Calculated properties

With SevenNet-0 (machine-learned potential), we obtain for MnIrCoSi (F-43m) (external pressure of 12 GPa) a lowest optical phonon frequency at Γ (imaginary shown as negative) of 141.2 cm⁻¹. With r2SCAN, we obtain for LaCuGe2 (R-3m) a lowest optical phonon frequency at Γ (imaginary shown as negative) of 101.7 cm⁻¹, a phonon resistivity ρ_ph perpendicular to c at T = 300 K of 40.85 μΩ cm, a c-axis electron-phonon resistivity at 300 K of 86.02 μΩ cm, an electron-phonon mass enhancement parameter λ of 0.401 and an electron mean free path λ (300 K) of 8.432 nm. With PET-MAD-S 1.6 (machine-learned potential), we obtain for Ta4WTi (P4/mmm) a lowest optical phonon frequency at Γ (imaginary shown as negative) of 66.08 cm⁻¹. Calculations on CaLa2AlO (P4/mmm) with HSE06 yield a lowest optical phonon frequency at Γ (imaginary shown as negative) of 87.79 cm⁻¹. With PBEsol, we obtain for La4CuZn (P4/mmm) a lowest optical phonon frequency at Γ (imaginary shown as negative) of 36.91 cm⁻¹. With optB88-vdW, we obtain for Rb4HIBr2 (P2/m) a lowest optical phonon frequency at Γ (imaginary shown as negative) of 22.70 cm⁻¹. Calculations on MnRh2Al3 (P4/mmm) ((110) plane strained biaxially by +2%) with MACE-MPA-0 (machine-learned potential) yield a lowest optical phonon frequency at Γ (imaginary shown as negative) of 86.49 cm⁻¹. With HSE06, we obtain for CsBr3 (P-1) a lowest optical phonon frequency at Γ (imaginary shown as negative) of 14.42 cm⁻¹. With PBEsol, we obtain for alpha-PbO2 (Pbcn) a lowest optical phonon frequency at Γ (imaginary shown as negative) of 77.72 cm⁻¹. Calculations on SrMg2P2 (I4/mmm) with SOGGA11 yield a lowest optical phonon frequency at Γ (imaginary shown as negative) of 43.56 cm⁻¹, a mean electronic dielectric constant ε_∞ of 7.903 and a direction-averaged n(0) of 2.811. With PET-OMAD-S (machine-learned potential), we obtain for NbIr (P4/mmm) (-0.8% biaxial strain in the (110) plane) a lowest optical phonon frequency at Γ (imaginary shown as negative) of 149.6 cm⁻¹. Calculations on W4Pd (Fmmm) with PET-OMat-S (machine-learned potential) yield a lowest optical phonon frequency at Γ (imaginary shown as negative) of -60.68 cm⁻¹. With PBEsol, we obtain for KNa2InCl6 (R-3) a lowest optical phonon frequency at Γ (imaginary shown as negative) of 63.59 cm⁻¹, a mean electronic dielectric constant ε_∞ of 2.670, a direction-averaged n(0) of 1.634 and a birefringence (n_e − n_o) of 0.041. With HSE06, we obtain for KRb2TlCl6 (R-3) a lowest optical phonon frequency at Γ (imaginary shown as negative) of 38.42 cm⁻¹. With HSE06, we obtain for Ba2Al (I4/mmm) a lowest optical phonon frequency at Γ (imaginary shown as negative) of 61.88 cm⁻¹. Calculations on Ga5As3Sb2 (R3m) with PBEsol yield a lowest optical phonon frequency at Γ (imaginary shown as negative) of 34.87 cm⁻¹, a lattice thermal conductivity at 300 K, averaged over x, y and z of 17.63 W/m·K, a lattice thermal conductivity κ_⊥ (normal to c) at 300 K of 19.21 W/m·K and a mean phonon thermal conductivity κ_ph at 300 K, excluding phonon-isotope scattering of 17.97 W/m·K. With PBEsol, we obtain for RuRh2Pt (I-4m2) (+1.5% strain along the [001] axis, no transverse cell relaxation) a lowest optical phonon frequency at Γ (imaginary shown as negative) of 156.4 cm⁻¹. With LDA, we obtain for pyrite-type SiO2 (Pa-3) a lowest optical phonon frequency at Γ (imaginary shown as negative) of 330.9 cm⁻¹. With r2SCAN, we obtain for HgYOSe (C2) (at the lattice parameters of HgBiOSe) (remark: doubtful) a lowest optical phonon frequency at Γ (imaginary shown as negative) of 14.54 cm⁻¹, a mean electronic dielectric constant ε_∞ of 6.653 and a direction-averaged n(0) of 2.579. Calculations on K2Ag2ThS4 (C2/m) (-0.8% uniaxial strain parallel to [100]) with PBEsol yield a lowest optical phonon frequency at Γ (imaginary shown as negative) of 62.14 cm⁻¹. Calculations on Ta4ZnGeC2 (P-6m2) with PBEsol yield a lowest optical phonon frequency at Γ (imaginary shown as negative) of 64.03 cm⁻¹, a phonon resistivity ρ_ph perpendicular to c at T = 300 K of 48.23 μΩ cm, a c-axis electron-phonon resistivity at 300 K of 68.87 μΩ cm, an electron-phonon mass enhancement parameter λ of 0.656 and an electron mean free path λ (300 K) of 4.093 nm. Calculations on Sc2AgZn (P4/mmm) with PBEsol yield a lowest optical phonon frequency at Γ (imaginary shown as negative) of 98.74 cm⁻¹, a phonon resistivity ρ_ph perpendicular to c at T = 300 K of 29.49 μΩ cm, a c-axis electron-phonon resistivity at 300 K of 44.88 μΩ cm, an electron-phonon mass enhancement parameter λ of 0.314 and an electron mean free path λ (300 K) of 4.608 nm. Calculations on HgCd2S2Se (R3m) with PBEsol yield a lowest optical phonon frequency at Γ (imaginary shown as negative) of 25.30 cm⁻¹. Calculations on Ta2Pd3Ag (P4mm) with PBEsol yield a lowest optical phonon frequency at Γ (imaginary shown as negative) of 79.56 cm⁻¹. With PBEsol, we obtain for ordered Ba0.5Sr0.5As (P-6m2) a lowest optical phonon frequency at Γ (imaginary shown as negative) of 94.36 cm⁻¹. Calculations on YNbO4 (C2/m) with MACE-MPA-0 (machine-learned potential) yield a lowest optical phonon frequency at Γ (imaginary shown as negative) of -42.34 cm⁻¹. With vdW-DF3-opt2, we obtain for MoSi2-type Au2Al (I4/mmm) a lowest optical phonon frequency at Γ (imaginary shown as negative) of 85.89 cm⁻¹. With r2SCAN, we obtain for Y4Rh4PbSi3 (I4mm) a lowest optical phonon frequency at Γ (imaginary shown as negative) of 76.80 cm⁻¹. Calculations on ZrNiCuAl (P6_3mc) with PBEsol yield a lowest optical phonon frequency at Γ (imaginary shown as negative) of 122.7 cm⁻¹, a phonon resistivity ρ_ph perpendicular to c at T = 300 K of 34.83 μΩ cm, a c-axis electron-phonon resistivity at 300 K of 56.67 μΩ cm, an electron-phonon mass enhancement parameter λ of 0.365 and an electron mean free path λ (300 K) of 4.304 nm. Calculations on ordered GeS0.5Te0.5 (R3m) (external pressure of 6 GPa) with r2SCAN+rVV10 yield a lowest optical phonon frequency at Γ (imaginary shown as negative) of 51.92 cm⁻¹. Calculations on SrSn4 (I4/mmm) with r2SCAN yield a lowest optical phonon frequency at Γ (imaginary shown as negative) of 29.83 cm⁻¹. Calculations on Sc2GaN3 (I4/mmm) ((001) plane strained biaxially by +1%) with PBEsol yield a lowest optical phonon frequency at Γ (imaginary shown as negative) of -63.98 cm⁻¹.